Mn8FeCoPt6 (space group Fmmm) by r²SCAN (remark: not the ground state; doubtful: it includes the strain energy of another functional's geometry) → ΔH<sub>mix</sub> relative to Mn<sub>4</sub>FePt<sub>3</sub> (Pmmm) and Mn<sub>4</sub>CoPt<sub>3</sub> (Pmmm) -1.850 meV/atom